First-principles data

- corundum (aluminium oxide), Rh substituting for Al, neutral, 1e20 defects/cm³, averaged over directions: HSE06 (partly with r²SCAN force constants) + T-matrix and Boltzmann transport (remark: the same calculation in r2SCAN missed its lab check) phonon thermal conductivity at room temperature with the defect's mass mismatch but unchanged force constants 29.7 W/mK, lattice thermal conductivity at room temperature with defect scattering from force-constant changes only 35.2 W/mK
- pristine Ir(111), C atom (in C8H13Pt; bonded to H and 2 C, and to Ir of the surface; one of 2 alike) of the adsorbed product of the step Pt(MeCp)Me3 → Pt(MeCp)Me2* + Me*, coverage 0.98 per nm²: PBEsol ΔSCF on r²SCAN+rVV10 geometries (remark: not checked against measurements; the product may have lower forms) core-level C 1s binding-energy shift (relative to C bonded to H, 2 C and Pt in gaseous Pt(MeCp)Me3, 1.43, 1.43 and 2.33 Å from its heavy neighbours, after adding the adsorbate-free surface's work function) -0.64 eV
- MoO adsorbed on the Si-terminated Mo3Si(110) surface: r²SCAN+rVV10//rev-vdW-DF2 (remark: the same calculation in rev-vdW-DF2 missed its lab check) ΔE_f (vs. Mo(s), H2O(g), H2(g)) 0.00 eV
- crystalline InGaZnO4 (R3m) at a substitutional F doping level of 3.1×10²¹/cm³ (O-site fraction 6.25%), crystal with Ga and Zn in separate layers, periodic array of neutral dopants, site beside 1 Ga and 3 Zn, at the undoped r2SCAN lattice, site symmetry 3m, no spin-orbit coupling: LAK on r²SCAN geometries (remark: the same calculation in HSE06 missed its lab check; another form is close in energy, and other methods may prefer it) calculated doping-induced change in the separation of the host-like conduction and valence band edges 0.102 eV
- As substituting for Si at the coincidence interface of B20 CoSi(001) with Ta-terminated WC-type TaN(0001), substituting on the most open Si site, one solute atom per 1.54 nm², matched at 8:21 surface cells, rotated by 0°, TaN strained by -0.5% and -1.5%: r²SCAN (remark: not checked against measurements; an idealized interface, with no sites tried inside the TaN; the host has moments that may be an artifact; the interface was relaxed in a higher electronic state) ΔE_seg from a substitutional site in bulk CoSi (negative = attractive) -0.63 eV
- amorphous In-Ga-Zn oxide (In:Ga:Zn = 1:3:6), O atom (neighbours Zn at 1.90 Å (which has 4 O), Zn at 1.97 Å (4 O), Zn at 2.00 Å (4 O), Zn at 2.09 Å (5 O); 3.06 Å from the defect) at an O vacancy holding one H (charge -1; as H on metal; the missing O was bonded to 2 Ga and 2 Zn; nearest metals Ga at 1.3 Å, Zn at 1.8 Å, Zn at 2.0 Å, Zn at 3.1 Å and Ga at 3.6 Å): r²SCAN (remark: such values missed their lab check; a learned potential made the glass; metals trap two of the electrons, and in HSE06 such forms are almost never as stable as charge +1; includes a lasting rearrangement of the glass) NQCC C_Q for ¹⁷O 2.07 MHz, quadrupole asymmetry parameter η 0.15
- gaseous MoCp2Br, name: bromobis(cyclopentadienyl)molybdenum: PBE0-D3(BJ)//ωB97X-D3(BJ) (remark: not checked against measurements) ionization energy without geometry relaxation 6.30 eV, electron affinity (vertical) 0.76 eV, adiabatic electron affinity (AEA) 1.11 eV, vertical photodetachment energy of the anion 1.35 eV
- one Sb atom on free-standing monolayer 1H-MoSe2 with one Mo vacancy, at the transition state for passing through: r²SCAN+rVV10 (remark: the top is a crossing of two electronic states) magnitude of z relative to the sheet midplane 1.79 Å, Bader charge of Sb 0.73 e, Hirshfeld-partitioned spin magnetization on Sb 0.61 μB, total magnetic moment 1 μB, nearest-neighbour Sb–Se distance 2.53 Å, distortion energy of the sheet 1.52 eV
- α-aluminium hydride: rev-vdW-DF2 (remark: not checked against measurements) E_f -0.06 eV/atom [lab value: formation enthalpy = -11.4 kJ/mol, or -0.0295 eV/atom]
- SrAu2Ge2 [I4/mmm], r2SCAN structure: PBEsol ρ₀λ product along a (constant mean free path approximation) 17.0 ×10⁻¹⁶ Ω m², c-axis ρ₀λ figure of merit in the constant-mean-free-path approximation 11.2 ×10⁻¹⁶ Ω m², ρ_0λ from the directionally averaged conductivity in the constant-mean-free-path approximation 14.5 ×10⁻¹⁶ Ω m²
- polar orthorhombic (Pca21) ZrO2 with La on 3.12% of the cation sites, Al on 3.12% of the cation sites and compensating vacancies on 1.56% of the O sites, stress-free, one quasi-random Zr30LaAlO63 cell: LDA (remark: not checked against measurements) average high-frequency dielectric constant ε_∞ 5.45
- O interstitial in amorphous In-Zn-O (In:Zn = 5:1), at a site where it rests at charge 0 as a peroxide ion, with O bonded to Zn at 2.05 Å, In at 2.30 Å, In at 2.37 Å, and O bonded to In at 2.12 Å, In at 2.23 Å, In at 2.39 Å: r²SCAN (remark: a learned potential made the glass; not checked against measurements, and a related check on crystals missed; the RPA puts such levels lower in energy; one site in one model; in a larger cell the conduction band may take its electrons) (2-/0) thermodynamic transition level below the conduction band edge 0.37 eV
- Al8Mo3 [C2/m], 0.2 at.% excess Mo, cell with β = 101°: r²SCAN + dilute-defect thermodynamics (remark: this method missed its lab check on diffusion in compounds) E_a,eff(V_Al, ∥b, 300 °C), formation + migration 2.39 eV, effective Arrhenius activation energy at 300 °C for interstitial diffusion of Al along [010], defect formation included 4.70 eV
- gas-phase dissociative electron attachment e⁻ + CH2SiMe3 → SiMe3⁻ + CH2, parent molecule: trimethylsilylmethyl radical: r²SCAN-D4//ωB97X-D3(BJ) (remark: not checked against measurements) thermodynamic threshold (T = 0 K) 3.46 eV
- elemental silicon, H interstitial defect, charge -1, C3v symmetry, atom: the defect's H, with 1 Si as neighbours: r²SCAN (remark: may depend on the cell's size and k-points) ω_E (stiffest axis, all other atoms clamped) 1099 cm-1, Einstein wavenumber along the intermediate principal axis (all other atoms fixed) 742 cm-1, single-atom vibrational frequency in the softest direction with all other atoms frozen 742 cm-1
- Zn+Hf co-substituted AlN in the zinc blende structure (cation site fractions: Zn 12.5%, Hf 12.5%), stress-free, one quasi-random Al36Zn6Hf6N48 cell: HSE06 on r²SCAN+rVV10 geometries (remark: not checked against measurements) valence band offset relative to the wurtzite phase (anion-aligned) -0.29 eV, conduction-band offset relative to the wurtzite phase, aligned at the anions -0.26 eV
- wurtzite AlN with Zn on 25% of the cation sites and V on 12.5% of the cation sites, stress-free, one quasi-random Al30Zn12V6N48 cell, lowest unconstrained path found for polarization reversal in 48 formula units: r²SCAN+rVV10 volume per cation site at the transition state 22.00 Å^3, (c/a)_TS 1.605, calculated band gap (at the transition state) 0.39 eV
- loss of one O atom from adsorbed CO2 to the Ru(0001) surface, leaving CO* and O*: harmonic transition-state theory on rev-vdW-DF2 (remark: this method missed its lab check on barriers) log10 of the forward rate constant in s⁻¹ at 200 °C 10.6, log10 of the forward rate constant in s⁻¹ at 300 °C 11.2, log10 of the forward rate constant in s⁻¹ at 400 °C 11.5, log10 k_b (s⁻¹ per site, unit coverages) at 300 °C -1.8, log10 of the reactive sticking coefficient at 300 °C -0.7
- ZnO (P63mc) with Sb on 1.39% of the Zn sites (5.9×10²⁰ cm⁻³), periodic array of neutral dopants, at the undoped r2SCAN lattice, site symmetry 3m, no spin-orbit coupling: r²SCAN (remark: not checked against measurements; another form is close in energy, and other methods may prefer it) VBM shift upon doping, with host-core alignment -0.008 eV, retained spectral weight at the valence band maximum (VBM) 96 %, Sb character of the VBM 0.0 %, E_C(doped) − E_C(undoped) with the host cores aligned 0.319 eV, spectral weight retained by the conduction band edge 67 %, Sb contribution to the conduction band minimum 10 %
- a-In-Ga-Zn-O (In:Ga:Zn = 2:1:2) containing an H_i defect, mean over sites, Fermi level at the conduction band minimum, against ½H2: r²SCAN (remark: a learned potential made the glass; not checked against measurements; some of its traps are shallow in r2SCAN, and may ionise in a larger cell) E_form, charge state -1 0.83 eV
- amorphous SiO2 with a methylated surface, used as a model of SiOCH, having 2.8 Si-CH3 and 1.4 OH per square nanometer, reaction O-H* + RuCpEt(CO)2 → O-RuEt(CO)2* + CpH (RuCpEt(CO)2 = dicarbonyl(cyclopentadienyl)(ethyl)ruthenium) at a full inhibitor layer of (dimethylamino)trimethylsilane (bound by SiMe3(NMe2) + H* → SiC3H9* + C2H7N; 0.7 per nm²), 1.45 nm² cell, gas at 10 Pa: transition-state theory on rev-vdW-DF2//r²SCAN+rVV10 (remark: not checked against measurements; one patch of a glass that a learned potential made; the slab may have a lower form; with estimated vibrations) k_B T² d ln k/dT for the reaction from the adsorbed state at 250 °C 1.55 eV, decadic logarithm of the rate coefficient in s⁻¹ for reaction out of the adsorbed state at 250 °C -2.5, log10 of the reverse rate constant in s⁻¹ at 250 °C 10.2, Arrhenius activation energy of the gaseous product's desorption step, 250 °C 0.70 eV, log10 of the rate coefficient for desorption of the gaseous product in s⁻¹ at 250 °C 10.7, log10 of the reactive sticking probability at 250 °C -16.2
- fluorinated monoclinic HfO2(-111) surface (18.3 F/nm²), surface Hf atom (bonded to 3 F and 4 O; 2.7 Å below the surface's top heavy atom; one of 3 alike): PBEsol ΔSCF on r²SCAN+rVV10 geometries (remark: its lab check passed, but had no case like this; the surface is metastable, as it has a lower form; its calibration, in a metal, may not carry over; less sure for a transition metal in a compound) Hf 4f7/2 binding energy (referenced to the vacuum level, calibrated to one measured line) 24.05 eV
- bilayer of WSSe (Se-W-S from the bottom) on MoSSe (S-Mo-Se from the bottom) midway between AbA BcB and AbA CaC stacking, sites lettered from the bottom, anions in capitals, strained to a common lattice: HSE06-D3(BJ) on r²SCAN+rVV10 geometries (remark: not checked against measurements) potential step (top vacuum minus bottom vacuum) 57.3 mV
- β-trisilicon tetranitride, As substituting for N, in its lowest form at each charge: r²SCAN (remark: not checked against measurements) relaxation volume in charge state 0 12.8 Å^3, rate of change of formation energy with (001) in-plane biaxial tensile strain at charge 0 -292 meV/%, dE_f/dε for uniaxial stress ∥ [100] (ε > 0 in tension, q = 0, min. over orientations) -226 meV/%, strain derivative of the defect formation energy for uniaxial stress along [100] (tensile strain positive), charge state 0, maximum over defect orientations 86 meV/%
- bare TiN(100), reaction hexyne → C6H10* (in which its C bonds to the surface's N; hexyne = 3-hexyne), 1.16 nm² cell: r²SCAN+rVV10 (remark: not checked against measurements) E(adsorbed products) − E(separated reactants) -0.85 eV
- α-AlF3(01-12) with one added AlF3 unit, reaction Al(CO)2* + 3 F* → AlF3(CO)2(g) at the added Al atom (originally bonded to 5 F), 1.92 nm² cell: RPBE//r²SCAN+rVV10 (remark: not checked against measurements; a state may be metastable) desorption energy (E_des) of the etch product 0.59 eV
- half-Heusler MgNiBi, r2SCAN structure: r²SCAN + Boltzmann transport with a constant relaxation time (remark: this method missed its lab check on Hall coefficients for a constant mean free path) ordinary low-field Hall coefficient R_H at 295 K (negative for electrons) 1.79 ×10⁻¹⁰ m³/C
- Ni2In3 [P-3m1], r2SCAN structure: r²SCAN + Boltzmann transport with a constant mean free path (remark: this method missed its lab check) ordinary R_H at 295 K (H ∥ a, low-field limit, negative if electron-like) 1.73 ×10⁻¹⁰ m³/C, ordinary Hall resistivity per unit field ρ_H/B at 295 K for weak B along c (negative for electron-like conduction) 3.21 ×10⁻¹⁰ m³/C, ordinary ⟨R_H⟩ (295 K, B → 0, orientation average) 2.22 ×10⁻¹⁰ m³/C
- amorphous In-Zn oxide (In:Zn = 1:1), O atom (bonded to 4 Zn; 2.95 Å from the defect) at interstitial H (charge -1; as H on metal; nearest metals Zn at 1.7 Å, In at 1.8 Å, In at 3.1 Å, Zn at 3.1 Å and In at 3.3 Å): LAK on r²SCAN geometries (remark: such values missed their lab check; a learned potential made the glass; usually not the lowest form at this charge; includes a lasting rearrangement of the glass) NQCC C_Q for ¹⁷O 1.78 MHz
- amorphous In-Ga-Zn oxide (In:Ga:Zn = 5:1:3), In atom (bonded to 5 O; to 6 O without the defect; 2.96 Å from the defect) at an O vacancy holding two H (charge 0; as two H on metals; the missing O was bonded to 3 In and 1 Zn; nearest metals In at 2.0 Å, In at 2.5 Å, Zn at 2.5 Å, In at 2.7 Å and In at 2.8 Å): LAK on r²SCAN geometries (remark: such values missed their lab check, which had only other elements; a learned potential made the glass; includes a lasting rearrangement of the glass) ¹¹⁵In C_Q 308 MHz
- pristine Cu(111), ordered monolayer of the phosphonic acid C11H23O3P (R-PO(OH)2 → RPO3H* + ½ H2, R = undec-10-enyl), 4.55 molecules per nm², 1 per cell: rev-vdW-DF2 (remark: this kind of calculation missed its lab check; such changes were mostly too negative) ΔWF upon coating -0.68 eV
- dissociative electron ionisation of an isolated GaHCl molecule into GaCl⁺, atomic hydrogen and 2 outgoing electrons: ωB97M-V//ωB97X-D3(BJ) (remark: not checked against measurements) thermodynamic threshold (T = 0 K) 10.84 eV